Calculated properties

crystal, system, theory, remark, C_Q (e²qQ/h) of ⁷¹Ga [MHz]
amorphous InGaZnO4 of low density (5.53 g/cm³), "Ga atom (bonded to 4 O at 1.79 to 1.89 Å), defect-free, quenched sample 5", HSE06 on r²SCAN geometries, such values missed their lab check; a learned potential made the glass, -18.8
Ga₂O₃ with an amorphous structure, "Ga atom (bonded to 4 O; 2.46 Å from the defect) at an O vacancy (charge 0; the missing O was bonded to 3 Ga; nearest metals Ga at 1.2 Å, Ga at 1.9 Å, Ga at 2.5 Å, Ga at 3.3 Å and Ga at 3.4 Å)", LAK on r²SCAN geometries, such values missed their lab check; a learned potential made the glass; includes a lasting rearrangement of the glass, -15.7